Computed values

1. amorphous GaZnO_x (Ga/Zn = 1/2), O atom (bonded to 1 Ga and 3 Zn; 3.01 Å from the defect) at an O vacancy with one H 2.4 Å away (charge -1; as H on metal; the missing O was bonded to 1 Ga and 3 Zn; the metals nearest to the vacant site are Zn at 1.6 Å, Ga at 1.8 Å, Zn at 2.0 Å, Zn at 2.5 Å and Zn at 3.5 Å): HSE06 on r²SCAN geometries (remark: such values missed their lab check; a learned potential made the glass; metals trap two of the electrons, and in HSE06 such forms are almost never as stable as charge +1) quadrupole coupling C_Q of ¹⁷O 1.15 MHz
2. Ni(CH2CHCH2)Cp adsorbed on Ni-terminated δ-Ni2Si(100) (axes b < a < c) precovered with 2.9 N(CH3)2 per nm², 1.05 nm² surface supercell: rev-vdW-DF2 (remark: this method missed its lab check on clean surfaces) formation energy (against Ni(CH2CHCH2)Cp(g)) -1.33 eV